DFT results

When a C vacancy near the interface of SiO2 on the polar faces of 4H-SiC (5.8 Å into the 4H-SiC from interface 2, the C face, (000-1), of 4H-SiC against SiO2, at a site bonded to 4 Si) is calculated with DFT (r2SCAN) (remark: one site in one model; shallow levels aren't counted), the lowest-formation-energy charge state with the Fermi level at the valence band edge of 4H-SiC is 2 e and the most stable charge state when EF lies at the CBM of 4H-SiC is -2 e.